First-principles data

According to r2SCAN, TiPdAl (No. 194) (+2% biaxial strain in the (0001) plane) has a relative change in the (0001) interplanar spacing of -1.849 %.